Calculated properties

Q: What does PBE0-D3(BJ) give for gaseous MnI?
A: The d(Mn-I), centre to ligand is 2.593 Å, the partial charge on the central Mn from IAO population analysis is 0.74 e and the q_Bader(Mn), central atom is 0.62 e.